| Formula | Case | Method | Remark | Result |
|---|---|---|---|---|
| C2* decomposition to 2 C* over NiSi(111) with mixed Ni–Si termination | - | RPBE//rev-vdW-DF2 | not checked against measurements; the surface itself rearranges | reaction energy relative to isolated adsorbed species, without coadsorbate interactions 0.31 eV |
| surface reaction CH3OH_ads → CH2OH_ads + H_ads on Mo(110) with 7.1 × 10¹⁴ cm⁻² of preadsorbed F | lateral cell area: 1.12 nm² | optB88-vdW//rev-vdW-DF2 | not checked against measurements; the layer rearranges into a higher form than its reference, and a lower one may exist | reaction energy relative to isolated adsorbed species, without coadsorbate interactions 0.31 eV |
| Al–Cp bond cleavage in CpAl(CH3CH(CH2)CH3)2* yielding Al(CH3CH(CH2)CH3)2* and surface-bound Cp on the Al/Sc termination of Al3Sc(111) | - | RPBE//rev-vdW-DF2 | this method puts whole depositions too far uphill | reaction energy relative to isolated adsorbed species, without coadsorbate interactions -1.30 eV |
| phosphosilicate glass (P/Si molar ratio 0.125, simulated as Si32P4O74) | reaction P-O + HCl → P-Cl + H-O of one molecule with one P-O bond, lowest value found among bonds of this type | rev-vdW-DF2 on r2SCAN+rVV10 geometries | the same calculation in r2SCAN+rVV10 missed its lab check on reaction energies; the glass is a bond-switching model | Δ_rE relative to the infinitely separated molecule and glass, negative if exoergic -0.25 eV |
| cyclo[CCCH2CH2CHCHCHCH2]* + * → cyclo[CCCH2CHCHCHCHCH2]* + H* on IrAl(110) (Al/Ir-terminated) | - | RPBE//rev-vdW-DF2 | not checked against measurements | reaction energy relative to isolated adsorbed species, without coadsorbate interactions -0.44 eV |
| α-cristobalite SiO2(101) with 4.9 single Si-OH groups per nm² | reaction O-Zr(NMe2)3* + H → O-Zr(NMe2)2* + HNMe2 (ligand's removal by a hydrogen atom; following O-H* + Zr(NMe2)4 → O-Zr(NMe2)3* + HNMe2; the grafted Zr is bonded to one O and one OH of the surface), lateral cell area of 1.63 nm² | rev-vdW-DF2//r2SCAN+rVV10 | not checked against measurements; other bonds change too | energy of reaction between isolated reactants and isolated products -0.93 eV; reaction energy from separated reactants to adsorbed products, before desorption -1.57 eV; desorption energy E_des (gaseous product) 0.63 eV |
| the reaction NHNH* → NHN* + H* on Ir(211) | - | optB88-vdW//rev-vdW-DF2 | not checked against measurements | reaction energy relative to isolated adsorbed species, without coadsorbate interactions -0.09 eV |
| reaction Ni(CH2CHCH2)(Cp)* → Ni(cyclo[CCHCHCHCH])(CH2CHCH2)* + H* on Al/Ni-terminated NiAl(110) precovered with 12.8 Al per nm² | lateral cell area: 0.94 nm² | RPBE//rev-vdW-DF2 | this method puts whole depositions too far uphill; the surface itself rearranges; an adsorbed state may be short-lived | reaction energy relative to isolated adsorbed species, without coadsorbate interactions -0.62 eV |
| reaction Ta((CH3)3CN)(N(CH3)2)(NH)* → Ta((CH3)3CN)(HN(CH3)2)N* on N-terminated ε-TaN(10-11) | - | rev-vdW-DF2 | this method puts whole depositions too far uphill | reaction energy relative to isolated adsorbed species, without coadsorbate interactions 0.50 eV |
| NH2/NH-terminated amorphous Si3N4 (4.3 NH2/nm², 4.3 NH/nm²) | reaction Mo(CO)6 → MoC6O6(NH2)* (in which the surface's Si-N bond parts, with what it took from the surface in brackets) at a full inhibitor layer of methanesulfonic acid (bound by MeSO3H + NH2* → CH3SO3* + NH3; 3.4 per nm²), slab cell with a surface area of 1.16 nm² | HSE06-D3(BJ)//r2SCAN+rVV10 | not checked against measurements; its edge-sharing tetrahedra may be unusually reactive; one patch of a glass that a learned potential made; the slab has a lower form | reaction energy from the separated reactants to the adsorbed products 0.25 eV |
| the reaction CH2CN* → CH2* + CN* on Si-terminated TaSi2(10-12) | - | RPBE//rev-vdW-DF2 | not checked against measurements; the surface itself rearranges | reaction energy relative to isolated adsorbed species, without coadsorbate interactions 0.18 eV |
| the reaction Si2H6* → SiH3SiH2* + H* on Si-terminated IrSi(011) (axes b < a < c) | - | RPBE//rev-vdW-DF2 | not checked against measurements; an adsorbate has partly split | reaction energy relative to isolated adsorbed species, without coadsorbate interactions -1.81 eV |
| non-crystalline InGaZnO4 with 6.9 surface OH per nm² | reaction O-H* + O-Hf(NEtMe)3* → (O)2Hf(NEtMe)2* + HNEtMe (later ligand exchange; following O-H* + Hf(NEtMe)4 → O-Hf(NEtMe)3* + HNEtMe; the grafted Hf is bonded to two O of the surface), lateral cell area of 1.16 nm² | r2SCAN+rVV10 | not checked against measurements; one patch of a glass that a learned potential made | reaction energy to separated products at the most favorable site found 0.92 eV |
| TiI3(ads) → TiI2(ads) + I(ads) on C54-TiSi2(131) (Si/Ti termination, a < b < c) | - | r2SCAN+rVV10//rev-vdW-DF2 | this method puts whole depositions too far uphill | reaction energy relative to isolated adsorbed species, without coadsorbate interactions -0.24 eV |
| reaction COOH* → CO* + OH* on Mo/Si-terminated tetragonal MoSi2(110) | - | RPBE//rev-vdW-DF2 | not checked against measurements | reaction energy relative to isolated adsorbed species, without coadsorbate interactions -1.25 eV |
| elementary step CCHCCHCHO* + O* → CCHCCHCO* + OH* on Ru(0001) | - | optB88-vdW//rev-vdW-DF2 | not checked against measurements | reaction energy relative to isolated adsorbed species, without coadsorbate interactions 0.43 eV |
| Al(CH3)3* + TiCl4* -> Al(CH3)3Cl* + TiCl3* on γ-TiAl(110) with Al termination | - | RPBE//rev-vdW-DF2 | this method puts whole depositions too far uphill; may include the slab's own magnetism | reaction energy relative to isolated adsorbed species, without coadsorbate interactions 0.26 eV |
| Cu2O(100) with a bridging OH density of 5.6 nm⁻², as a model of the native oxide on Cu | reaction O-H* + HfCl4 → O-HfCl3* + HCl at a full inhibitor layer of acetic acid (bound by AcOH + OH* → C2H3O2* + H2O; 5.6 per nm²), less one molecule per cell,, slab cell with a surface area of 1.43 nm² | optB88-vdW//r2SCAN+rVV10 | not checked against measurements | ΔE, separated reactants → separated products -1.00 eV |
| non-crystalline HfO2 with 6.7 surface OH groups per square nanometer | reaction O-H* + HfCpCl3 → O-Hf(C5H5)Cl2* + HCl (HfCpCl3 = trichloro(cyclopentadienyl)hafnium) at a full inhibitor layer of bis(dimethylamino)dimethylsilane (bound by SiMe2(NMe2)2 + H* → SiC4H12N* + C2H7N; 1.7 per nm²), less one molecule per cell,, slab cell with a surface area of 1.19 nm² | r2SCAN+rVV10 | not checked against measurements; one patch of a glass that a learned potential made; the separated products may be too high | ΔE, separated reactants → separated products -0.65 eV |
| the reaction CH2C(C)C(CH2)CH2* → CH2CCH2* + CH2CC* on Al-terminated RuAl(100) | - | RPBE//rev-vdW-DF2 | not checked against measurements | reaction energy relative to isolated adsorbed species, without coadsorbate interactions 0.12 eV |
| decomposition of surface-bound SiH2F to SiH2* and F* on Ru/Si-terminated CsCl-type RuSi (110) | - | optB88-vdW//rev-vdW-DF2 | not checked against measurements | reaction energy relative to isolated adsorbed species, without coadsorbate interactions 0.73 eV |
| Langmuir–Hinshelwood step cyclo[CCHCH(O)CHCHCH](a) + O(a) → cyclo[CCCH(O)CHCHCH](a) + OH(a) over Rh(211) | - | rev-vdW-DF2 | not checked against measurements | reaction energy relative to isolated adsorbed species, without coadsorbate interactions -0.54 eV |
| CHCHC* → C2H2* + C* step on the Al-terminated (001) facet of θ-CuAl2 | - | r2SCAN+rVV10//rev-vdW-DF2 | not checked against measurements | reaction energy relative to isolated adsorbed species, without coadsorbate interactions 0.41 eV |
| TiN (100) surface, no adsorbates | etch step CCl4(g) → CCl3 (on 2 Ti) + Cl (on 1 Ti), where the CCl3 is held only through its Cl, with no bond from its C to the surface (CCl4 breaking its C-Cl bond), A = 1.16 nm² per surface cell | r2SCAN+rVV10 | not checked against measurements; a far lower form of the product probably exists | reaction energy ΔE_r from the isolated reactants to the product -2.96 eV |